First-principles data

Within SevenNet-0 (machine-learned potential), CoNiB (space group Fmmm) is found to have a formation energy from the elements of -0.29 eV per atom.

Within MACE-MPA-0 (machine-learned potential), In4GaNSb4 (space group Cm, No. 8) (remark: without LO-TO splitting) is found to have an ω_max(Γ) of 474 1/cm.

Within r²SCAN+rVV10, BiNbAs2Cl2 (space group P-6m2) is found to have a density of states within about 0.2 eV of the Fermi energy of 0.525 states/eV per atom.

Within PBEsol, ordered Ga0.5Al0.5N (space group P3m1, No. 156) (biaxially strained by +1% in the (0001) plane, cell otherwise fixed) is found to have a mean nearest-neighbour (NN) spacing of 1.921 Å, a shortest Al–neighbor distance in the first coordination shell of 1.907 Å and a longest Al–X distance (X = first-shell neighbor) of 1.922 Å.

Within PBE, Pb2SnSe2Te (space group I4mm, No. 107) (ε_[100] = -2.25%, uniaxial) (remark: doubtful: the gap is so narrow that the bands may be crossed or inverted) is found to have a calculated lowest direct band-gap energy E_dir of 0.259 eV.

Li2TaAsO6 (space group R3) was studied in PBE, where its unit-cell parameter a equals 5.058 Å, its lattice parameter c equals 13.30 Å, its ρ equals 6.183 g cm⁻³, its mean nearest-neighbour (NN) spacing equals 1.896 Å, its shortest Ta–neighbor distance in the first coordination shell equals 1.951 Å and its longest Ta–X distance (X = first-shell neighbor) equals 2.038 Å.

Pb3Ti2SnO9 (space group Pm) was studied in PBEsol (remark: doubtful), where its m_h* (harmonic average over directions) equals 0.569 m₀.

Within PBEsol, PtNiGe2 (space group P21/c, No. 14) (ε_[001] = -2.4%, uniaxial) is found to have a longest Ni–X distance (X = first-shell neighbor) of 2.903 Å and an average strain perpendicular to the loading direction of 0.951 %.